First-principles data

We ran B3LYP-D4/C-PCM with no outer waters on aqueous [Cr(OH)2(H2O)4]⁺ (octahedral, quartet) and found that its Cr–OH bond length is 1.877 Å, its length of the shortest Cr–OH₂ bond is 2.059 Å and its max. chromium–water bond length r(Cr–O_w) is 2.110 Å.

We ran B3LYP-D4/C-PCM with no outer waters on aqueous [Cr(OH)2(H2O)3] (square pyramidal, quintet) and found that its Cr–OH bond length is 1.988 Å, its length of the shortest Cr–OH₂ bond is 2.113 Å and its max. chromium–water bond length r(Cr–O_w) is 2.486 Å.